clean Ru(0001), C atom (bonded to H, 2 C and Zr, and to Ru of the surface) of intact adsorbed ZrCp(NMe2)3, coverage 0.99 per nm² / PBEsol ΔSCF on r2SCAN+rVV10 geometries (remark: its lab check passed, but had no case like this; partly dissociated, with a bond stretched by over 18%) / C 1s core-level binding energy relative to EF (calibrated against one experimental peak): 284.61 eV
HfO2(-111) (monoclinic, hydroxylated, 2.3 terminal OH nm⁻² + 2.3 bridging OH nm⁻²), C atom (bonded to 3 H and C; one of 6 alike) of intact adsorbed W(NtBu)2(NMe2)2, coverage 0.57 per nm² / r2SCAN ΔSCF on r2SCAN+rVV10 geometries (remark: its lab check passed, but had no case like this; at best metastable, as a reacted form is lower) / C 1s core-level binding energy (CLBE, from the surface's pre-adsorption vacuum level, aligned to one measured peak): 289.96 eV
hydroxylated anatase TiO2(001), with 4.7 terminal OH per nm², C atom (in C7H20NSi, which has no bond to the surface; bonded to 2 H, N and C; one of 2 alike) of reacted SiMe3(NEt2) (turned into C7H20NSi (with H from the slab, with no bond to the surface)), coverage 0.78 per nm² / PBEsol ΔSCF on r2SCAN+rVV10 geometries (remark: its lab check passed, but had no case like this; the real surface's full reconstruction is left out; other products may be lower) / C 1s core-level binding energy (CLBE, from the surface's pre-adsorption vacuum level, aligned to one measured peak): 292.15 eV
hydroxylated α-Al2O3(0001), with 15.3 bridging OH per nm², C atom (in C5H5Ni; bonded to H, 2 C and Ni; one of 5 alike) of the adsorbed product of the step O-H* + NiCp2 → O-Ni(C5H5)* + CpH, coverage 0.73 per nm² / r2SCAN ΔSCF on r2SCAN+rVV10 geometries (remark: its lab check passed, but had no case like this; the product may have lower forms) / C 1s core-level binding energy (CLBE, from the surface's pre-adsorption vacuum level, aligned to one measured peak): 288.54 eV
Ir(111) slab with a p(2×2) array of O adatoms in threefold fcc positions (¼ monolayer), C atom (bonded to 3 H and B; one of 3 alike) of intact adsorbed BMe3, coverage 0.98 per nm² / r2SCAN ΔSCF on r2SCAN+rVV10 geometries (remark: its lab check passed, but had no case like this) / C 1s core-level binding energy relative to EF (calibrated against one experimental peak): 281.87 eV
clean Cu(111), C atom (bonded to 2 F, and to 2 Cu of the surface) of intact adsorbed CF2, coverage 1.14 per nm² / r2SCAN ΔSCF on r2SCAN+rVV10 geometries (remark: its lab check passed, but had no case like this) / C 1s core-level binding energy relative to EF (calibrated against one experimental peak): 286.33 eV
bare Mo(110), C atom (in CH3Al; bonded to 3 H and Al) of reacted AlMeCl2 (split into CH3Al (on Mo) and 2 × Cl (on Mo)), coverage 0.89 per nm² / PBEsol ΔSCF on r2SCAN+rVV10 geometries (remark: its lab check passed, but had no case like this; other products may be lower; a charge-transfer final state, so the main line may lie higher) / C 1s core-level binding energy relative to EF (calibrated against one experimental peak): 283.46 eV
SiO2(101) (α-cristobalite, single SiOH: 4.9 nm⁻²), C atom (in C12H14O3Y; bonded to H, O and 2 C) of the adsorbed product of the step O-Y(MeCp)2* + O3 → O-Y(MeCp)(MeCpO3)* (earlier: Y(MeCp)3 binds at O-H and loses MeCp as MeCpH), coverage 0.61 per nm² / PBEsol ΔSCF on r2SCAN+rVV10 geometries (remark: its lab check passed, but had no case like this; the product may have lower forms) / C 1s core-level binding energy (CLBE, from the surface's pre-adsorption vacuum level, aligned to one measured peak): 291.66 eV
hydroxylated hexagonal La2O3(0001), with 10.0 OH per nm², C atom (in C5H7O2; bonded to 3 H and C; one of 2 alike) of reacted acetylacetone (enol) (split into C5H7O2 (on La) and H (on O)), coverage 0.83 per nm² / r2SCAN ΔSCF on r2SCAN+rVV10 geometries (remark: its lab check passed, but had no case like this; one of several forms of this termination; the surface is metastable, as it has a lower form; other products may be lower; a little less sure, as it converged slowly) / C 1s core-level binding energy (CLBE, from the surface's pre-adsorption vacuum level, aligned to one measured peak): 289.15 eV
hydroxylated w-ZnO(10-10), 3.0 OH_t + 3.0 OH_b + 3.0 H2O per nm², C atom (in C9H21O3Ti; bonded to 3 H and C; one of 6 alike) of the adsorbed product of the step O-H* + Ti(OiPr)4 → O-Ti(OiPr)3* + iPrOH, coverage 0.75 per nm² / PBEsol ΔSCF on r2SCAN+rVV10 geometries (remark: its lab check passed, but had no case like this; the product may have lower forms) / C 1s core-level binding energy (CLBE, from the surface's pre-adsorption vacuum level, aligned to one measured peak): 289.52 eV
hydroxyl-covered monoclinic ZrO2(-111) with a bridging OH density of 4.5 × 10¹⁴ cm⁻², C atom (bonded to 2 H and 2 C; one of 2 alike) of intact adsorbed BuNH2, coverage 0.75 per nm² / PBEsol ΔSCF on r2SCAN+rVV10 geometries (remark: its lab check passed, but had no case like this; a bond of the surface opens) / C 1s core-level binding energy (CLBE, from the surface's pre-adsorption vacuum level, aligned to one measured peak): 289.70 eV
Si(100)-(2×1) with every dimer capped by one OH and one H, the OH groups aligned on one side of the row, C atom (in COS; bonded to O and S, and to Si of the surface) of reacted COS (inserted into a surface Si-Si bond), coverage 0.85 per nm² / r2SCAN ΔSCF on r2SCAN+rVV10 geometries (remark: its lab check passed, but had no case like this; the surface is metastable, as it has a lower form; other products may be lower; less sure, as electrons probably drifted into a level that the hole pulls down) / C 1s core-level binding energy (CLBE, from the surface's pre-adsorption vacuum level, aligned to one measured peak): 290.53 eV
bare (10-10) face of beta-Si3N4, C atom (bonded to 3 H and C; C-C 1.53 Å) of intact adsorbed ZnEt2, coverage 0.76 per nm² / HSE06 ΔSCF on r2SCAN+rVV10 geometries (remark: its lab check passed, but had no case like this; at best metastable, as a reacted form is lower) / C 1s core-level binding energy (CLBE, from the surface's pre-adsorption vacuum level, aligned to one measured peak): 289.05 eV
clean (100) facet of the cubic polymorph of TaN (distorted structure), C atom (bonded to 3 H and N; C-N 1.44 Å; one of 7 alike) of intact adsorbed Sn(NMe2)4, coverage 0.65 per nm² / RPBE ΔSCF on r2SCAN+rVV10 geometries (remark: its lab check passed, but had no case like this; the thin slab distorts; the surface is metastable, as it has a lower form; the slab is probably too thin, so it may be 0.4 eV off; at best metastable, as a reacted form is lower) / C 1s core-level binding energy relative to EF (calibrated against one experimental peak): 286.26 eV
bare Rh(111), C atom (bonded to H, 2 C and Ru; C-C 1.41 to 1.43 Å, C-Ru 2.27 Å; one of 5 alike) of intact adsorbed RuCp2, coverage 1.01 per nm² / r2SCAN ΔSCF on r2SCAN+rVV10 geometries (remark: its lab check passed, but had no case like this; partly dissociated, with a bond stretched by over 18%; at best metastable, as a reacted form is lower) / C 1s core-level binding energy relative to EF (calibrated against one experimental peak): 284.50 eV
clean GaAs(110), C atom (bonded to 3 H and Pt; C-Pt 2.06 Å; one of 2 alike) of intact adsorbed Pt(MeCp)Me3, coverage 0.74 per nm² / r2SCAN ΔSCF on r2SCAN+rVV10 geometries (remark: its lab check passed, but had no case like this; partly dissociated, with a bond stretched by over 18%; a charge-transfer final state, so the main line may lie higher) / C 1s core-level binding energy (CLBE, from the surface's pre-adsorption vacuum level, aligned to one measured peak): 288.43 eV
NH-terminated TiN(111) (1 ML of NH on the sites of the next N layer), C atom (bonded to 3 F and C; C-F 1.35 to 1.36 Å, C-C 1.49 Å) of intact adsorbed hexafluoroacetylacetone (enol), coverage 1.08 per nm² / RPBE ΔSCF on r2SCAN+rVV10 geometries (remark: its lab check passed, but had no case like this; an idealized termination; a bond of the surface opens) / C 1s core-level binding energy relative to EF (calibrated against one experimental peak): 291.71 eV
clean Ge(100)-p(2×2) with buckled dimers, C atom (in CH3; bonded to 3 H, and to Ge of the surface) of the adsorbed product of the step InMe3 → InMe2* + Me*, coverage 0.78 per nm² / HSE06 ΔSCF on r2SCAN+rVV10 geometries (remark: its lab check passed, but had no case like this; the product may have lower forms) / C 1s core-level binding energy (CLBE, from the surface's pre-adsorption vacuum level, aligned to one measured peak): 288.59 eV
bare (010) face of beta-Ga2O3, C atom (in C3H9Si; bonded to 3 H and Si; one of 3 alike) of reacted SiHMe3 (split into C3H9Si (on O) and H (on Ga)), coverage 0.73 per nm² / r2SCAN ΔSCF on r2SCAN+rVV10 geometries (remark: its lab check passed, but had no case like this; the surface is metastable, as it has a lower form; other products may be lower) / C 1s core-level binding energy (CLBE, from the surface's pre-adsorption vacuum level, aligned to one measured peak): 289.76 eV
clean Ta(110), C atom (in C4O4W; bonded to O and W, and to 3 Ta of the surface; C-O 1.43 Å, C-W 2.15 Å, C-surface Ta 2.21 to 2.45 Å) of the adsorbed product of the step W(CO)5* → W(CO)4* + CO* (earlier: W(CO)6 dissociates at its bond to CO), coverage 0.81 per nm² / r2SCAN ΔSCF on r2SCAN+rVV10 geometries (remark: its lab check passed, but had no case like this; the product may have lower forms) / C 1s core-level binding energy relative to EF (calibrated against one experimental peak): 284.08 eV
clean C54-TiSi2(001) slab, C atom (bonded to H and 2 C, and to Si of the surface) of intact adsorbed RuCp2, coverage 0.64 per nm² / r2SCAN ΔSCF on r2SCAN+rVV10 geometries (remark: its lab check passed, but had no case like this; the thin slab distorts; the surface is metastable, as it has a lower form; partly dissociated, with a bond stretched by over 18%; a bond of the surface opens) / C 1s core-level binding energy relative to EF (calibrated against one experimental peak): 284.18 eV
bare 4H-SiC(11-20), C atom (in C4H12NSi; bonded to 3 H and N; one of 2 alike) of reacted SiMe3(NMe2) (split into C4H12NSi (on C and Si) and CH3 (on Si)), coverage 0.93 per nm² / PBEsol ΔSCF on r2SCAN+rVV10 geometries (remark: its lab check passed, but had no case like this; other products may be lower) / C 1s core-level binding energy (CLBE, from the surface's pre-adsorption vacuum level, aligned to one measured peak): 291.11 eV / ΔEB(C 1s) relative to the substrate line: 3.01 eV
bare Cu2O(111), C atom (in CH3; bonded to 3 H, and to O of the surface) of reacted GaMe3 (split into C2H6Ga (on O) and CH3O (with O from the slab, with no bond to the surface)), coverage 0.81 per nm² / PBEsol ΔSCF on r2SCAN+rVV10 geometries (remark: its lab check passed, but had no case like this; another termination may be more stable; the surface is metastable, as it has a lower form; includes a rearrangement of the slab; other products may be lower; less sure, as electrons probably drifted into a level that the hole pulls down) / C 1s core-level binding energy (CLBE, from the surface's pre-adsorption vacuum level, aligned to one measured peak): 291.03 eV
bare Si0.5Ge0.5(100), with buckled dimers (p(2×2)), C atom (in C2H6N; bonded to 3 H and N; one of 2 alike) of reacted HfCp(NMe2)3 (split into C9H17HfN2 (on Ge) and C2H6N (on Si)), coverage 0.82 per nm² / HSE06 ΔSCF on r2SCAN+rVV10 geometries (remark: its lab check passed, but had no case like this; one random arrangement of the alloy; other products may be lower) / C 1s core-level binding energy (CLBE, from the surface's pre-adsorption vacuum level, aligned to one measured peak): 290.22 eV